Simulation summary

ZnBa2O3 [C2/c, monoclinic] by vdW-DF2 (remark: doubtful: it includes the strain energy of another functional's geometry) → E_f -2.53 eV/atom
PtLa2N2 [I4/mmm, tetragonal], (110)-oriented surface, film thickness 10.5 Å by r²SCAN → nearest-neighbor distance averaged over all atoms 2.202 Å, height difference between the highest and lowest nuclei in the film 7.819 Å, minimum atomic pair distance r_min 2.101 Å